## stannite SnZnCu2S4
vdW-DF-cx results
calculated energy band gap: 0.00 eV

## BiLiO2 (space group I41/amd, tetragonal)
HSE06@PBE results
calculated energy band gap: 1.08 eV

## GaScN2 (space group R-3m, rhombohedral), +1% biaxial strain in the (0001) plane
GLLB-SC results
calculated energy band gap: 3.24 eV

## ZrMoO5 (space group Pm), +2% biaxial strain in the (010) plane
PBE0@PBE results
calculated energy band gap: 3.31 eV